Simulation summary

* half-Heusler LiMgSb: HSE theoretical bandgap 1.7 eV
* NaBaSb (space group P4/nmm, No. 129): HSE theoretical bandgap 1.0 eV
* NaLaYb2O4 (space group I4/mmm, No. 139): HSE theoretical bandgap 1.2 eV
* MnNi3Be2 (space group Cmmm, No. 65): r²SCAN theoretical bandgap 0.0 eV
* vacancy-ordered double perovskite rubidium hexabromotitanate(IV): HSE theoretical bandgap 2.6 eV
* cubic rubidium antimonide: HSEsol theoretical bandgap 1.2 eV; vs measured: band gap 1.0 eV (β)
* NaAuTe (space group P63/mmc): HSEsol theoretical bandgap 0.0 eV
* Nb2In2Pb13S3 (space group P-6m2): r²SCAN theoretical bandgap 0.0 eV
* Ra9Pr4W11O48 (space group P-4, No. 81): r²SCAN (remark: 4f levels left out) theoretical bandgap 2.5 eV
* NbSe2Cl2 (space group P-1, No. 2): HSE theoretical bandgap 1.7 eV
* TaVB4 (space group P6/mmm, No. 191): GGA-PBE theoretical bandgap 0.0 eV
* mixed-valence perovskite CsAuCl3: HSEsol theoretical bandgap 1.6 eV